{"formula": "Zn2TiSnO6", "sg": "R3", "xc": "PBEsol", "bulk modulus [GPa]": 195}
{"formula": "SrS2O6", "sg": "R3", "xc": "SevenNet-0+D3(BJ) (machine-learned potential)", "bulk modulus [GPa]": 13}
{"formula": "BaSrCu6O8", "sg": "Immm", "xc": "PBEsol", "remark": "doubtful", "bulk modulus [GPa]": 88}
{"formula": "YRh4Ga2Al", "sg": "R-3m", "xc": "MACE-MPA-0 (machine-learned potential)", "bulk modulus [GPa]": 158}
{"formula": "HgBiAs", "sg": "R3m", "xc": "PBEsol", "bulk modulus [GPa]": 26}
{"formula": "Ca2NiAgC", "sg": "P4/mmm", "xc": "HISS", "bulk modulus [GPa]": 69}
{"formula": "Hf6NiSe2", "sg": "P-62m", "xc": "PBEsol", "bulk modulus [GPa]": 142}
{"formula": "FeRhNi2", "sg": "I4/mmm", "xc": "PET-OMat-S (machine-learned potential)", "bulk modulus [GPa]": 161}
{"formula": "Ti4V3C3N4", "sg": "R3m", "xc": "MACE-MPA-0 (machine-learned potential)", "bulk modulus [GPa]": 284}
{"formula": "B4AsP3", "sg": "P-43m", "xc": "PBEsol", "bulk modulus [GPa]": 163}
{"formula": "Mg3ZrTa2Zn3Sn3", "sg": "P-1", "xc": "PBEsol", "bulk modulus [GPa]": 97}
{"formula": "Zr3S2Se4", "sg": "C2/m", "xc": "rVV10", "bulk modulus [GPa]": 36}
{"formula": "BaPdSn", "sg": "P213", "xc": "SevenNet-0 (machine-learned potential)", "bulk modulus [GPa]": 39}
{"formula": "W4Te3S5", "sg": "Cm", "xc": "r²SCAN+rVV10", "bulk modulus [GPa]": 49}
{"formula": "Ba3La3As2PSe3", "sg": "Cm", "xc": "MACE-MPA-0 (machine-learned potential)", "bulk modulus [GPa]": 50}
{"formula": "RaSr3S4", "sg": "Cmmm", "xc": "GAM", "bulk modulus [GPa]": 44}